DFT results

r2SCAN with spin–orbit coupling run on Al2BiLaO6 (space group Imm2) finished: spin splitting of the valence band = 13 meV, CB spin splitting = 24 meV, coefficient α of the linear-in-k spin splitting in the conduction band = 0.36 eV Å
r²SCAN run on TaMnB4 (space group P6/mmm) finished: 5d-projected local density of states at the Fermi level per eV per tantalum atom = 0.50, 3d-projected local density of states at the Fermi level per eV per manganese atom = 0.67, 2p-projected local density of states at the Fermi level per eV per boron atom = 0.10